La$_2$Ir$_2$Ga intermetallic in C2/c, #15, (11$\bar{1}$)-oriented surface; the study of adsorption in HSE06+D4 (starting from r2SCAN's structures); HSE06+D4 adsorption energy of hydrogen: -0.90 eV; HSE06+D4 adsorption energy of sulfur: -3.24 eV; E$_{ads}$(H) − E$_{ads}$(S) (HSE06+D4): 2.34 eV
Y3BiO6 in R-3, (11-23) surface; r2SCAN; E$_{surf}$: 0.98 J/m2
Al$_2$GeSe in I$\bar{4}$2d, #122; r2SCAN; energy of the next band above the CBM at the same k-point, relative to the CBM: 0.06 eV; closest approach in energy of the top valence band to the next lower band around the VBM: 0.01 eV; m$_h$* along the lightest direction: 0.49 m_e; hole effective mass in the heaviest direction: 0.76 m_e; abs(E$_v$↑ − E$_v$↓): 0.00 eV; vertical energy spacing from the valence band edge to the next band below: 0.43 eV
SSc$_3$Se$_2$ in Immm, #71; r2SCAN; ρ: 4.60 g/cm^3; energy above the convex hull of competing phases: 47 meV/atom; energy of cohesion: 5.26 eV per atom; density of states at the Fermi energy: 0.50 per eV per atom
manganese iron cobalt germanide (MnFeCoGe) in F$\bar{4}$3m, #216; r2SCAN; ΔH$_f$: -0.08 eV per atom
copper indium molybdenum oxide (CuInMo$_2$O$_8$) in C2/c, #15; r2SCAN; ΔH$_f$: -1.86 eV per atom
lead titanium oxide (Pb$_3$TiO$_5$) in P4mm, #99; r2SCAN; ΔH$_f$: -1.86 eV per atom
copper scandium iridium oxide (CuSc$_{17}$Ir$_6$O$_{36}$) in P1, #1; r2SCAN; ρ: 6.06 g/cm^3; energy above the convex hull of competing phases: 83 meV/atom; energy of cohesion: 6.52 eV per atom
lutetium gallium oxide (LuGaO$_3$) in P6$_3$cm, #185, (11$\bar{2}$0)-oriented surface; band alignment in G0W0 (on r2SCAN's bands); G₀W₀ ionization energy (IE) of the lowest-energy facet: 7.92 eV; electron affinity from one-shot GW: 2.61 eV
niobium molybdenum nitride (NbMoN$_2$) in Pmmn, #59; r2SCAN; magnetic moment: 0.00 μ_B/atom
LaPdCuGa2 in P4/nmm; r2SCAN; ρ: 7.81 g/cm^3; energy above the convex hull of competing phases: 17 meV/atom; energy of cohesion: 4.19 eV per atom; density of states at the Fermi energy: 0.66 per eV per atom
Ni$_3$Cu$_2$Al intermetallic in P4mm, #99; r2SCAN; shear modulus G: 82 GPa; modulus of elasticity: 215 GPa